Calculated properties

| compound | space group | case | theory | remark | total magnetic moment per cell [μB] | largest atomic spin magnetic moment [μB] |
|---|---|---|---|---|---|---|
| ZnAl<sub>6</sub>SnN<sub>8</sub> | Pm, #6 | neutral Va<sub>N</sub> (site 2 of 6), 32-atom cell | TPSS | doubtful | 0.407 | 0.038 |